polar o-phase (Pca21) Hf0.5Zr0.5O2 (001) film with 6 layers of metal ions and vacuum on both sides, polar axis c, Hf and Zr in alternate planes, in-plane lattice relaxed, with areas as cut, with 1 × (OH⁻ added on the positive face and H⁺ added on the negative face) per 26 Å² cell
functional: one-shot HSE06 on r2SCAN+rVV10 orbitals and geometries
remark: not checked against measurements; sensitive to the arrangement of H; the k-mesh can miss a band edge
electron affinity from the bulk CBM at the positive polar surface: 1.73 eV
electron affinity of the P− face measured from the bulk EC: 1.54 eV

polar o-phase (Pca21) HfO2 (011) film with 8 layers of metal ions and vacuum on both sides, polar axis c, with 1 HCl taken up on each face per 37 Å² cell
functional: r2SCAN+rVV10
remark: not checked against measurements; it may have no barrier to the lower form; sensitive to the arrangement of H; only metastable; the k-mesh can miss a band edge
electron affinity from the bulk CBM at the positive polar surface: 2.20 eV
electron affinity of the P− face measured from the bulk EC: 4.52 eV

polar o-phase (Pca21) ZrO2 (111) film with 2 layers of metal ions and vacuum on both sides, polar axis c, bare
functional: r2SCAN+rVV10
remark: not checked against measurements; the k-mesh can miss a band edge
electron affinity from the bulk CBM at the positive polar surface: 2.69 eV
electron affinity of the P− face measured from the bulk EC: 3.04 eV